[PET-MAD-S 1.6 (machine-learned potential)] ordered MoSi0.5Ge1.5 in Cm, point defect V_Ge^0 (next to 5 Ge and 5 Mo), 36-atom host supercell, chemical potentials taken from the elemental phases: ΔEf = 1.14 eV
[PET-OMat-S (machine-learned potential)] Pd2Se3 (palladium selenide) in R-3c, point defect Se_Pd^0, Se-rich limit, 30-atom supercell: ΔEf = 0.78 eV
[PET-OMAD-S (machine-learned potential)] Hf5Ru6Sn intermetallic in Immm, point defect B_i^0, 24-atom host supercell, chemical potentials taken from the elemental phases: ΔEf = 1.81 eV
[PET-OMat-S (machine-learned potential)] InGa4Al2N7 (indium gallium aluminum nitride) in Cm, point defect V_N^0 (site 3 of 7), 42-atom host supercell, chemical potentials taken from the elemental phases: ΔEf = 2.36 eV